First-principles data

DFT (PBEsol) gives Ta4Mo [R-3m] an electronic density of states near the Fermi level (within about 0.2 eV) of 1.062 states/eV per atom.

hybrid DFT (HSE06) gives the (001) surface of PdBiAs [P213] (12.7 Å film) an electronic density of states near the Fermi level (within about 0.2 eV) of 0.267 states/eV per atom.

DFT (r2SCAN) predicts that a (001) film of HfZrCuSi4 (about 7 Å thick (on the ordered crystal's own axes)) has an electronic density of states near the Fermi level (within about 0.2 eV) of 0.397 states/eV per atom.

mBEEF predicts that AgCu3 [Imma] has an electronic density of states near the Fermi level (within about 0.2 eV) of 0.273 states/eV per atom.

DFT (r2SCAN) gives the (001) surface of V6W5Mo [Immm] (19.3 Å film) an electronic density of states near the Fermi level (within about 0.2 eV) of 0.856 states/eV per atom.

DFT (PBEsol) gives Sn2HgS3 [I4/mmm] an electronic density of states near the Fermi level (within about 0.2 eV) of 0.288 states/eV per atom.

optB86b-vdW gives the (110) surface of WMoSi2 [P4mm] (8.9 Å film) an electronic density of states near the Fermi level (within about 0.2 eV) of 0.486 states/eV per atom.

hybrid DFT (HSE06) predicts that the (1 0 0) facet of Rh2Ge [Pnma] (8.1 Å slab) has an electronic density of states near the Fermi level (within about 0.2 eV) of 0.458 states/eV per atom.

r2SCAN+SOC predicts that the (1 1 0) facet of Ga2GeBi [I-42d] (10.6 Å slab) has an electronic density of states near the Fermi level (within about 0.2 eV) of 0.325 states/eV per atom.

hybrid DFT (HSE06) predicts that MgMnSi [P4/nmm] has an electronic density of states near the Fermi level (within about 0.2 eV) of 0.300 states/eV per atom and an electron spin polarization in an energy window around E_F of 12.01 %.

DFT (r2SCAN) gives the (10-10) facet of RuAl6Si2 [P-62m] (5.8 Å slab) an electronic density of states near the Fermi level (within about 0.2 eV) of 0.278 states/eV per atom.

hybrid DFT (HSE06) predicts that Ti2Se3 [P21/m] has an electronic density of states near the Fermi level (within about 0.2 eV) of 0.075 states/eV per atom.